DFT results

When oxygen vacancy near the a-Al<sub>2</sub>O<sub>3</sub>/a-InGaZnO<sub>4</sub> interface (0.6 Å into the amorphous Al2O3 from interface 1, total charge 0, reaction: the O vacancy + H2 → 2 H on its cations) is calculated with HSE06 (remark: one path at one site in one model; an end point may not be fully relaxed; may include a change elsewhere in the stack; its electrons have left the vacancy; not checked against measurements), the backward barrier is 0.88 eV.
When the recoil ejection of Cl from the surface of initially bare Mo(110), then modified (added Cl: 3.6 per nm²) (kick along the outward normal to the Cl atom, which has 3 Cl-Mo bonds to the surface and is outermost, 0.84 nm² cell at 0 K) is calculated with r²SCAN molecular dynamics (remark: this method missed its lab check on differences between elements' cohesive energies; from the kinematics of one elastic head-on hit from behind, so not a sputtering threshold), the E<sub>min</sub> for He ions to deliver the threshold recoil is 12.6 eV, the E<sub>min</sub> for Ne ions to deliver the threshold recoil is 4.96 eV, the E<sub>min</sub> for Ar ions to deliver the threshold recoil is 4.61 eV, the E<sub>min</sub> for Kr ions to deliver the threshold recoil is 5.49 eV, the E<sub>min</sub> for Xe ions to deliver the threshold recoil is 6.86 eV and the minimum incident electron energy to transfer the threshold recoil energy is 69.4 keV.
We ran ωB97M-V/C-PCM//B3LYP-D4 on the aqueous cleavage of the Al-O bond of [Al(OH)3-OSi(OH)3]⁻ (a cluster model of a silicate of Al) by HF (3 further explicit waters, etchant at 1 mol/L, a path on which the metal first binds the new group) (remark: this method missed its lab check; includes the metal's uptake of water; the metal may hold too few waters; forms with a further bridge, which can be much lower, were left out) and found that its ΔG(separated reactants → reactant complex) at 25 °C is -9.0 kJ mol⁻¹, its Gibbs free energy of the first transition state (Al-F bond formation) relative to the separated reactants at 25 °C is 26.1 kJ mol⁻¹, its Gibbs free energy at 25 °C of intermediate Int1 (after the metal binds a new ligand other than water, before bond cleavage) referenced to the infinitely separated reactants is -51.9 kJ mol⁻¹, its ΔG(TS2, 2 H transfers) vs. separated reactants at 25 °C is 14.5 kJ mol⁻¹, its free energy of intermediate 2, with the bond unbroken and a new non-aqua ligand on the metal centre, relative to the isolated reactants at 25 °C is -10.3 kJ mol⁻¹ and its G<sub>rel</sub> of the product complex (25 °C, reference: infinitely separated reactants) is -27.4 kJ mol⁻¹.
We ran RPBE + dilute-defect thermodynamics on V<sub>Si</sub> in LuSi (Cmcm) (remark: the same calculation in r2SCAN missed its lab check on diffusion in compounds) and found that its apparent defect formation energy at 300 °C, stoichiometric composition is 1.85 eV, its Arrhenius formation energy at 300 °C in Lu-rich material (0.2 at.% excess Lu) is 0.00 eV and its Arrhenius formation energy at 300 °C in Si-rich material (0.2 at.% excess Si) is 3.08 eV.
We ran CCSD(T)//ωB97X-D3(BJ) on the splitting of a free IrBr<sub>3</sub> molecule into neutral IrBr<sub>2</sub> and Br fragments (remark: not checked against measurements) and found that its bond cleavage energy at 0 K is 2.01 eV.
When gaseous Zr(MeCp)2Me(OMe) (name: methoxo(methyl)bis(methylcyclopentadienyl)zirconium) is calculated with r²SCAN-D4//ωB97X-D3(BJ) (remark: not checked against measurements; the ion is at best metastable), the AEA is 0.05 eV and the vertical detachment energy of the anion is 0.40 eV.
We ran DD-PBE0 on HSE06 geometries on the V<sub>O</sub>–V<sub>Zr</sub> complex in baddeleyite (ZrO<sub>2</sub>) (charge -3, spin 1/2, on the O site with 3 Zr at a mean 2.09 Å, about C1 symmetry, nucleus: Zr with 7 O at 2.06 to 2.28 Å, 3.39 Å from the atom with the most spin) and found that its net unpaired spin inside the atomic Voronoi polyhedron is 0.011 electrons.
When tetrakis(dimethylamido)hafnium adsorbed on a full inhibitor layer of ethanol (bound by EtOH → C2H5O* + ½ H2; 5.4 per nm²) on bare Co(0001) (1.47 nm² cell, gas at 10 Pa) is calculated with transition-state theory on r²SCAN+rVV10 (remark: not checked against measurements; with estimated vibrations), the log₁₀ of the equilibrium fractional surface coverage of the undissociated molecule at 250 °C, reactions excluded is -9.6.
We ran r²SCAN on V_O + F near the interface of a-HfO<sub>2</sub> on a-InGaZn<sub>4</sub>O<sub>7</sub> (d<sub>int</sub> = 0.6 Å (in a-InGaZn<sub>4</sub>O<sub>7</sub>, from interface #1)) (remark: one site in one model; a nearby site is lower; a lower state of another sort isn't counted; includes a wider rearrangement of the stack; a lower structure may be missing; not checked against measurements) and found that its passivation reaction energy referenced to F<sub>2</sub> molecules, with the Fermi level at mid-gap of amorphous InGaZn<sub>4</sub>O<sub>7</sub> (negative = exothermic) is -3.83 eV and its reaction energy of passivation by HF with release of 1/2 H<sub>2</sub>, Fermi level at midgap of amorphous InGaZn<sub>4</sub>O<sub>7</sub> (negative = exothermic) is -1.01 eV.
We ran r²SCAN+rVV10 on dichlorodimethylsilane adsorbed on clean (0001) facet of Ru (surface cell area 1.01 nm²) and found that its molecular ΔE<sub>ads</sub> (negative for binding) is -0.90 eV.
When gadolinium-doped wurtzite GaN (8.33% of cation sites) (film orientation (0001), +3% biaxial strain, single quasi-random Ga<sub>44</sub>Gd<sub>4</sub>N<sub>48</sub> supercell, mono-domain) is calculated with r²SCAN (remark: not checked against measurements), the piezoelectric stress coefficient e<sub>33</sub> is 1.40 C/m2, the piezoelectric stress coefficient e<sub>31</sub> is -0.19 C/m2, the piezoelectric stress coefficient e<sub>15</sub> is -0.11 C/m2 and the effective piezoelectric stress coefficient e<sub>31</sub>,f of a clamped film is -0.63 C/m2.
We ran HSE06 on r²SCAN geometries on an O atom (bonded to 1 In, 1 Ga and 1 Zn at 1.83 to 2.21 Å) (the higher in coupling of 2 such) in amorphous mixed oxide of indium, gallium and zinc in the atomic proportions 4:2:3 (defect-free, melt-quenched sample 3) (remark: such values missed their lab check; a learned potential made the glass) and found that its electric quadrupole coupling constant C_Q of the O-17 nucleus is 6.00 MHz.
When B on Si's site next to a vacancy of Si in zinc-blende SiGe (F-43m) (an ordered alloy, in its lowest form at each charge) is calculated with DD-r²SCAN (remark: the spin is unsure; the pair may not be bound; not checked against measurements), the relaxation volume ΔV<sub>rel</sub> of the -2 charge state, Fermi energy at the valence band edge is -26.0 Å3, the relaxation volume (charge state -2, electron reservoir at the CBM) is -20.7 Å3, the lowest (most negative or least positive) strain derivative of the formation energy among defect orientations, (001) biaxial tension, charge state -2, Fermi level at the valence band maximum is 140 meV/%, the largest (most positive) strain derivative of the formation energy among defect orientations, (001) biaxial tension, charge state -2, Fermi level at the valence band maximum is 204 meV/%, the minimum ∂E<sub>form</sub>/∂ε over orientations, uniaxial tension along [110] with lateral relaxation, charge state -2, Fermi level at E<sub>v</sub> is 44 meV/% and the strain coefficient of the formation energy (tension positive) for uniaxial loading along [110] with free lateral relaxation, most positive over orientations, charge -2, Fermi level at E<sub>V</sub> is 101 meV/%.
When Bi9I2 (P21/m) (r2SCAN structure, axes b < a < c) is calculated with LAK + Boltzmann transport with a constant relaxation time (remark: the same calculation in r2SCAN missed its lab check on Hall coefficients for a constant mean free path; without dispersion, so weakly bound layers or chains may lie too far apart; the mean Hall coefficient's sign depends on the scattering that is assumed; so anisotropic that a polycrystal's value can lie far from the mean), the direction-averaged initial slope dρ_H/dB of the ordinary Hall resistivity at 295 K (negative if electron-like) is -8.89 ×10⁻¹⁰ m³/C.
We ran ωB97X-D3(BJ) on gaseous IrO(EtCp) and found that its dipole moment μ is 5.54 D.
We ran B2GP-PLYP-D3(BJ)//ωB97X-D3(BJ) on the gas-phase dissociative ionization e⁻ + Ir(thd)(CO) → Ir(CO)⁺ + thd + 2 e⁻ (thd: 2,2,6,6-tetramethyl-3,5-heptanedionato) (remark: not checked against measurements) and found that its 0 K thermochemical threshold energy is 12.60 eV.